First-principles data

Q: What does r2SCAN meta-GGA give for AgZn(SO4)2 (#12)?
A: The calculated E_g^dir is 0.50 eV.

Q: What does HSE06 hybrid DFT give for K3TeF (Pm-3m)?
A: The calculated E_g^dir is 3.48 eV, the calculated E_gap with SO coupling is 3.24 eV and the calculated minimum vertical band gap in the presence of SOC is 3.24 eV.